Task: estimate the HSE06 with r2SCAN's spin-orbit shift result for the 2D heterostructure ZrS2/MoSe2.
Answer: calculated bandgap of MoSe2 1.79 eV and calculated bandgap of ZrS2 1.98 eV